Calculated properties

## TaAg (Cmmm)
SCAN results
density of states N(E) averaged over approximately E_F ± 0.2 eV: 0.621 states/eV per atom
mean Fermi velocity ⟨v_F⟩: 6.010 10⁵ m/s

## VPtSe₄ (C2/m), -1.6% biaxial strain in the (100) plane
RPBE results
total magnetic moment per atom: 0.2 μB per atom

## Pb₂HfTiO₆ (P4/mmm)
PBE+rVV10L results
hole eff. mass (directional harmonic avg.): 0.444 m₀

## AgAl₅ (P2/m)
PBE+D3 results
atomic volume: 16 Å^3/atom